Computed values

We ran HSE06 ΔSCF on r²SCAN geometries on a hydroxyl's O at interstitial H (charge -1; with two electrons trapped on metals) in amorphous InGaZnO4 (remark: a learned potential made the glass; without the cell's charged background, about 0.2 eV higher per unit of positive charge; some sites may ionize in a larger cell; some sites aren't minima in HSE06; most sites include a lasting rearrangement of the glass; most sites are probably less stable than at charge +1) and found that its core-level O 1s binding-energy shift (relative to its element's mean in the defect-free film, mean over the 3 sites where it's bonded to 1 Ga and 2 Zn) is 1.27 eV, its core-level O 1s binding-energy shift (relative to its element's mean in the defect-free film, mean over the 5 sites where it's bonded to 2 In and 1 Zn) is 0.82 eV, its core-level O 1s binding-energy shift (relative to its element's mean in the defect-free film, mean over the 11 sites where it's bonded to 1 In and 1 Ga) is 1.21 eV, its core-level O 1s binding-energy shift (relative to its element's mean in the defect-free film, mean over the 5 sites where it's bonded to 1 In, 1 Ga and 1 Zn) is 1.13 eV, its core-level O 1s binding-energy shift (relative to its element's mean in the defect-free film, mean over the 3 sites where it's bonded to 1 In and 1 Zn) is 0.54 eV and its core-level O 1s binding-energy shift (relative to its element's mean in the defect-free film, mean over the 14 sites where it's bonded to 1 In and 2 Zn) is 1.13 eV.
When a gallium interstitial next to gallium-site magnesium in β-Ga₂O₃ (charge +2, on the Ga site with 4 O at 1.84 to 1.87 Å and the Ga site with 6 O at 1.94 to 2.07 Å, atom: O with 3 Ga at 1.88 to 2.03 Å and 1 Mg at 1.98 Å, 2.0 Å from the defect) is calculated with r²SCAN ΔSCF (remark: such values missed their lab check), the core-level O 1s binding-energy shift (relative to the same site in the perfect crystal) is 0.74 eV, the core-level O 1s binding-energy shift (relative to the mean over O's sites in the perfect crystal) is 0.84 eV, the initial-state part of the O 1s shift (relative to the same site in the perfect crystal) is 0.54 eV and the final-state (screening) part of the O 1s shift (relative to the same site in the perfect crystal) is 0.20 eV.
We ran r²SCAN ΔSCF on HSE06 geometries on an O atom (bonded to 2 Si at 1.61 to 1.68 Å with an angle of 152°; 3.5 Å from the defect's centre; at the interface) at a Si dangling bond (backed by three Si, a centre of the Pb family) (charge -1; 0.9 Å into the Si from the interface) in a stack of SiO2 on Si(110) (model 2) (remark: atoms' shifts narrowly missed their lab check; one small model of the interface) and found that its core-level O 1s binding-energy shift (relative to the same atom without the defect) is -0.53 eV.
We ran HSE06 ΔSCF on r²SCAN geometries on an O atom (of a hydroxyl; neighbours Zn at 2.09 Å (which has 4 O), In at 2.24 Å (6 O), In at 2.26 Å (6 O); H at 0.976 Å; 0.98 Å from the defect) at interstitial H (charge -1; as a hydroxyl; nearest metals Zn at 2.2 Å, Zn at 2.3 Å, In at 2.5 Å, In at 2.6 Å and In at 2.6 Å) in amorphous In-Zn oxide (In:Zn = 1:3) (remark: a learned potential made the glass; it may ionize in a larger cell; metals trap two of the electrons, and in HSE06 such forms are almost never as stable as charge +1; includes a lasting rearrangement of the glass; without the cell's charged background, about 0.2 eV higher per unit of positive charge) and found that its core-level O 1s binding-energy shift (relative to its element's mean in the defect-free film) is 0.87 eV.
We ran HSE06 ΔSCF on r²SCAN+rVV10 geometries on an O atom (bonded to Mo) of intact adsorbed MoOCl4 on OH-terminated α-quartz SiO₂(0001) with 9.7 OH nm⁻² as geminal silanols (surface coverage 0.70 nm⁻²) (remark: not checked against measurements; less sure, as electrons probably drifted into a level that the hole pulls down) and found that its core-level O 1s binding-energy shift (relative to O bonded to Mo in gaseous MoOCl4) is -0.94 eV.
When an O atom (bonded to 1 Si at 1.61 Å and 1 Hf at 1.95 Å with an angle of 145°; 0.7 Å into the amorphous HfO2 from the interface) in a stack of a-HfO₂-coated a-SiO₂ (model structure 2) is calculated with PBEsol ΔSCF on HSE06 geometries (remark: atoms' shifts narrowly missed their lab check; one small model of the interface), the core-level O 1s binding-energy shift (relative to the mean line inside the amorphous HfO2) is -0.15 eV, the initial-state part of the O 1s shift (relative to the mean line inside the amorphous HfO2) is -0.79 eV and the final-state (screening) part of the O 1s shift (relative to the mean line inside the amorphous HfO2) is 0.64 eV.
We ran LAK ΔSCF on r²SCAN geometries on a hydroxyl's O at interstitial H (charge +1) in amorphous Ga-Zn-O with Ga:Zn = 1:2 (remark: a learned potential made the glass; without the cell's charged background, about 0.2 eV higher per unit of positive charge; most sites include a lasting rearrangement of the glass) and found that its core-level O 1s binding-energy shift (relative to its element's mean in the defect-free film, mean over 8 sites) is 1.63 eV, its core-level O 1s binding-energy shift (relative to its element's mean in the defect-free film, lowest of 8 sites) is 0.73 eV and its core-level O 1s binding-energy shift (relative to its element's mean in the defect-free film, highest of 8 sites) is 2.51 eV.
We ran r²SCAN ΔSCF on HSE06 geometries on an O atom (bonded to 1 Si at 1.60 Å and 1 Al at 1.72 Å with an angle of 161°; 2.2 Å into the amorphous SiO2 from the SiO2/Al2O3 interface nearest the channel's upper face) in a stack of Al₂O₃/SiO₂ on a (001)-oriented silicon substrate (remark: atoms' shifts narrowly missed their lab check; one small model of the interface) and found that its core-level O 1s binding-energy shift (relative to the mean line inside the amorphous SiO2 on the channel's upper face) is -0.77 eV.
When a vacancy of O next to interstitial H in monoclinic ZrO2 in P21/c (charge -1, on the O site with 4 Zr at 2.15 to 2.27 Å, atom: O with 4 Zr at 2.12 to 2.29 Å, 2.3 Å from the defect) is calculated with PBEsol ΔSCF on r²SCAN geometries (remark: such values missed their lab check), the core-level O 1s binding-energy shift (relative to the same site in the perfect crystal) is -0.39 eV and the core-level O 1s binding-energy shift (relative to the mean over O's sites in the perfect crystal) is -0.17 eV.
When an O atom (in C2H3O; bonded to C, and to Ir of the surface) of reacted acetic acid (split into C2H3O (on Ir and O) and OH (on Ir)) on Ir(111)-(2×2) with 0.25 ML of O in fcc sites (surface coverage 0.98 nm⁻²) is calculated with RPBE ΔSCF on r²SCAN+rVV10 geometries (remark: not checked against measurements; other products may be lower), the core-level O 1s binding-energy shift (relative to O bonded to C in gaseous AcOH, after adding the adsorbate-free surface's work function) is -1.40 eV.
When a hydroxyl's O at interstitial H (charge -1; with two electrons trapped on metals) in amorphous In-Ga-Zn-O (In:Ga:Zn = 4:1:1) is calculated with r²SCAN ΔSCF (remark: a learned potential made the glass; without the cell's charged background, about 0.2 eV higher per unit of positive charge; some sites may ionize in a larger cell; some sites aren't minima in HSE06; some sites include a lasting rearrangement of the glass; most sites are probably less stable than at charge +1), the core-level O 1s binding-energy shift (relative to its element's mean in the defect-free film, mean over 16 sites) is 1.10 eV, the core-level O 1s binding-energy shift (relative to its element's mean in the defect-free film, lowest of 16 sites) is 0.43 eV, the core-level O 1s binding-energy shift (relative to its element's mean in the defect-free film, highest of 16 sites) is 1.99 eV, the core-level O 1s binding-energy shift (relative to its element's mean in the defect-free film, mean over the 3 sites where it's bonded to 2 In) is 1.15 eV, the core-level O 1s binding-energy shift (relative to its element's mean in the defect-free film, mean over the 3 sites where it's bonded to 2 In and 1 Zn) is 0.65 eV and the core-level O 1s binding-energy shift (relative to its element's mean in the defect-free film, mean over the 4 sites where it's bonded to 3 In) is 1.28 eV.
We ran PBEsol ΔSCF on HSE06 geometries on an O atom (bonded to 2 Al at 1.66 to 1.67 Å with an angle of 167°; 4.7 Å into the amorphous Al2O3 from the interface) in a stack of Al₂O₃ on GaAs(001) (As-term.) (remark: atoms' shifts narrowly missed their lab check; one small model of the interface) and found that its core-level O 1s binding-energy shift (relative to the mean line inside the amorphous Al2O3) is -1.06 eV, its initial-state part of the O 1s shift (relative to the mean line inside the amorphous Al2O3) is -1.04 eV and its final-state (screening) part of the O 1s shift (relative to the mean line inside the amorphous Al2O3) is -0.02 eV.